Simulation summary

crystal; system; functional; remark; result
a single Co adatom on two layers of pseudomorphic Mo on Ru(0001); -; transition-state theory on PBEsol with r2SCAN+rVV10's prefactor; "not checked against measurements; functionals disagree on its spin; the added element's arrangement is assumed"; "single-path hopping rate in the most favourable direction at 25 °C 8e+07 s⁻¹; single-path hopping rate in the most favourable direction at 100 °C 6.1e+08 s⁻¹; single-path hopping rate in the most favourable direction at 250 °C 6.2e+09 s⁻¹; single-path hopping rate in the most favourable direction at 400 °C 2.2e+10 s⁻¹"
Hf + Tl system (two neutral atoms in free space); lowest-energy electronic solution found; scalar-relativistic r2SCAN; -; "E(HOMO) at a distance of 1.6 Å -3.71 eV; E(HOMO) at a distance of 1.8 Å -4.15 eV; E(HOMO) at a distance of 2 Å -4.09 eV; E(HOMO) at a distance of 2.2 Å -3.96 eV; E(HOMO) at a distance of 2.4 Å -3.87 eV; E(HOMO) at a distance of 2.6 Å -3.79 eV"
the reaction CH3OH* → CH3O* + H* on Ir(211) precovered with 12.8 F per nm²; 1.09 nm² cell; RPBE//rev-vdW-DF2; "not checked against measurements; the layer rearranges into a higher form than its reference, and a lower one may exist"; surface reaction energy ΔE, each adsorbate in its own cell 1.70 eV
non-crystalline GeS₂; one Cl2 molecule, at the migration bottleneck of one glass model, centred 1.91 Å from the nearest atom before gas insertion, tightest contact 3.06 Å from guest Cl to host S; rev-vdW-DF2 on r2SCAN+rVV10 geometries; "not checked against measurements; a learned potential made the glass; for the intact gas, which may also react with the glass"; "permeation barrier (highest point on the lowest-barrier path through the glass, relative to the free gas) 0.75 eV; overall diffusion barrier along the optimal minimum-energy path (MEP) through the glass, referenced to the lowest-energy site 1.31 eV"